Simulation summary

Within r²SCAN, orthorhombic CdZn4S2Se3 (Imm2) ((100) biaxial strain, ε = -3%) is found to have a hole mass (harmonic mean over directions) of 0.332 m_e, an energy relative to the unstrained cell of 15.68 meV/atom and a mean in-plane stress, positive in tension of -3.740 GPa.
tetragonal C4H12Cl2CoN20 (P4nc) was studied in HSE, where its hole mass (harmonic mean over directions) equals 1.669 m_e and its largest spin moment on one atom equals 0.909 μB.
trigonal In4Al2P5As (P3m1) was studied in r²SCAN, where its hole mass (harmonic mean over directions) equals 0.269 m_e.
BaHfV2O8 (P-3m1) was studied in optPBE-vdW (remark: doubtful), where its hole mass (harmonic mean over directions) equals 2.201 m_e.
Within rVV10, triclinic C12H10CuN12 (P-1) ((001) biaxial strain, ε = +0.75%) (remark: doubtful) is found to have a hole mass (harmonic mean over directions) of 3.914 m_e.
Within DFT-LDA, tetragonal Ga2Te3 (I4_1md) is found to have a hole mass (harmonic mean over directions) of 0.276 m_e. In the lab, Ga2Te3 (α, cubic, F-43m) shows a hole mass of 0.23 m_e.
Within TPSS, Sr2ZrPbO6 (Pmna) is found to have a hole mass (harmonic mean over directions) of 0.776 m_e.
Within PBEsol+U+D3(BJ), Cs2NaTbCl6 (Fm-3m) (remark: doubtful) is found to have a hole mass (harmonic mean over directions) of 1.662 m_e.
Within rMS-RPBEl, monoclinic InTeBr (C2/m) is found to have a hole mass (harmonic mean over directions) of 0.735 m_e.
Within r²SCAN, orthorhombic BaGaBO4 (Pnma) (remark: doubtful: two programs disagree under PBEsol) is found to have a hole mass (harmonic mean over directions) of 2.683 m_e.
Within rVV10, monoclinic C13H10N4Te5 (C2) ((010) biaxial strain, ε = +1.5%) is found to have a hole mass (harmonic mean over directions) of 1.078 m_e, an energy relative to the unstrained cell of 0.663 meV/atom and a mean in-plane stress, positive in tension of 0.435 GPa.
orthorhombic NaS (Cmce) (+2.25% shear deformation between [100] and [010]) was studied in GGA-PBEsol (remark: doubtful: it relaxed to a cell whose proportions differ from the given one's by over 8%), where its hole mass (harmonic mean over directions) equals 1.401 m_e, its energy relative to the unstrained cell equals 0.584 meV/atom and its shear stress equals 0.388 GPa.
orthorhombic CO2 (Pbcn) (at a pressure of 3 GPa) was studied in rVV10 (remark: doubtful), where its hole mass (harmonic mean over directions) equals 2.286 m_e.
monoclinic C5FeO5 (C2/c) was studied in SOGGA (remark: doubtful), where its hole mass (harmonic mean over directions) equals 6.152 m_e.
C12H10Cl2HgN2O4 (P-1) (at 0.5 GPa) was studied in r²SCAN+D3(BJ) (remark: doubtful), where its hole mass (harmonic mean over directions) equals 1.898 m_e.
Within GGA-PBEsol, rhombohedral HgSiCl6 (R-3) is found to have a hole mass (harmonic mean over directions) of 1.341 m_e.
Within DFT-LDA, triclinic C14H12O8S4 (P-1) is found to have a hole mass (harmonic mean over directions) of 2.208 m_e.
monoclinic C12H8AgN5Se3 (C2) was studied in vdW-DF, where its hole mass (harmonic mean over directions) equals 0.538 m_e.
Within r²SCAN, HfTi2Pt4Sb4 (Ama2) (remark: doubtful) is found to have a hole mass (harmonic mean over directions) of 0.486 m_e.
Within mTASK, hexagonal KIBr2 (P6_3/mmc) (remark: doubtful) is found to have a hole mass (harmonic mean over directions) of 2.353 m_e.
Within r²SCAN, tetragonal Rb5RhTeO2 (P4/mmm) (remark: doubtful) is found to have a hole mass (harmonic mean over directions) of 3.779 m_e.
Within GGA-PBEsol, trigonal In3Al3P2As4 (P3m1) is found to have a hole mass (harmonic mean over directions) of 0.143 m_e.
Within HSE06+D3(BJ), triclinic C9H5N (P-1) ((001) biaxial strain, ε = +1.5%) (remark: doubtful) is found to have a hole mass (harmonic mean over directions) of 2.596 m_e.
Within r²SCAN+D3(BJ), C8H8N2O2 (C2/c) (at 4.5 GPa) (remark: doubtful) is found to have a hole mass (harmonic mean over directions) of 2.267 m_e.
Within GGA-PBEsol, monoclinic CsLiTeBr4Cl2 (C2) (remark: doubtful) is found to have a hole mass (harmonic mean over directions) of 5.502 m_e.
Within HSE, orthorhombic Y3GaO6 (Cmc2_1) ((001) biaxial strain, ε = -1%) (remark: doubtful) is found to have a hole mass (harmonic mean over directions) of 1.994 m_e.
Within MS0, MgCdS2 (P-4m2) is found to have a hole mass (harmonic mean over directions) of 0.641 m_e.
tetragonal GeBr4 (I-42m) (at a pressure of 6 GPa) was studied in DFT-LDA, where its hole mass (harmonic mean over directions) equals 0.872 m_e.
triclinic C16H30Si2 (P-1) was studied in DFT-LDA, where its hole mass (harmonic mean over directions) equals 3.282 m_e.
Within r²SCAN+D3(BJ), C10H12As2O8S2 (P-1) (remark: doubtful) is found to have a hole mass (harmonic mean over directions) of 2.094 m_e.
Within GGA-PBEsol, SrO (Pm-3m) (at 10 GPa) (remark: doubtful) is found to have a hole mass (harmonic mean over directions) of 0.746 m_e.
Within r²SCAN+D3(BJ), monoclinic HI3 (P2_1/m) is found to have a hole mass (harmonic mean over directions) of 1.391 m_e and a median energy of the optical transitions of 4.968 eV.